Computed values

When Re incorporated on the Ru sublattice in LiLa2RuO6 (space group C2/m, #12) (sublattice concentration 1/4) is calculated with PBEsol+SOC (remark: not the ground state), the net spin moment of the cell is 7.005 μB, the largest spin moment on one atom is 1.644 μB and the largest orbital moment on one atom, in size is 0.145 μB.

When F incorporated on the O sublattice (site 4 of 6) in ZrW2O8 (space group Pmn2_1, #31) (sublattice concentration 1/32) is calculated with vdW-DF-cx, the net spin moment of the cell is 1 μB and the largest spin moment on one atom is 0.497 μB.

We ran PBEsol0 on As substituting for Te (next to 4 Hg) in HgZnSTe (space group P-4m2) (1 in 8) (remark: doubtful) and found that its net spin moment of the cell is 1 μB.

When Bi incorporated on the S sublattice (site 1 of 3) in Li2B2S5 (space group Cmcm, #63) (sublattice concentration 1/30) is calculated with TM, the net spin moment of the cell is 1 μB and the largest spin moment on one atom is 0.360 μB.

We ran vdW-DF-cx on a neutral Ru interstitial in Ba2RuN2 (space group I4/mmm, #139) (25-atom supercell) (remark: doubtful: the moment doesn't fit the electron count, so bands are partly filled on this k-mesh) and found that its net spin moment of the cell is 2.832 μB and its largest spin moment on one atom is 0.646 μB.

We ran PBEsol+D3 on a neutral Mg antisite on the Al site in NaMg2AlS4 (space group I-42m, #121) (64-atom supercell) and found that its net spin moment of the cell is 1 μB and its largest spin moment on one atom is 0.152 μB.

When a neutral missing Al atom (site 3 of 3) in In4Al3P5Sb2 (space group Cm, #8) (42-atom supercell) is calculated with r²SCAN (remark: doubtful), the net spin moment of the cell is 0.411 μB and the largest spin moment on one atom is 0.076 μB.

We ran r²SCAN+rVV10 on Zn incorporated on the Ga sublattice (next to 1 In, 1 S and 2 Se) in a sheet of InGa3Se3S (sublattice concentration 1/12) and found that its net spin moment of the cell is 1 μB and its largest spin moment on one atom is 0.138 μB.

When Er incorporated on the Sc sublattice in thortveitite-type Sc2Ge2O7 (sublattice concentration 1/6) is calculated with r²SCAN, the net spin moment of the cell is 3 μB and the largest spin moment on one atom is 2.927 μB.

We ran r²SCAN+rVV10 on a neutral H interstitial in CrAsSe (space group P213) (24-atom cell) and found that its net spin moment of the cell is 23 μB.

We ran HISS on a neutral missing Pt atom (next to 8 Pt and 4 W) in WPt6Ni (space group P4/mmm, #123) (32-atom supercell) (remark: doubtful) and found that its net spin moment of the cell is 5.964 μB.

When a neutral Si vacancy (4-fold site) in Si6C5Ge (space group C222) (48-atom cell) is calculated with MS1, the net spin moment of the cell is 2 μB and the largest spin moment on one atom is 0.284 μB.